1. T-YTaO₄ (space group I4₁/a, No. 88), Ta self-interstitial, growth conditions giving the lowest defect formation energy: r²SCAN with HSE06 band edges (remark: further charges may be stable) defect formation energy ΔH_D,q (q = -1, E_F = E_V) 10.10 eV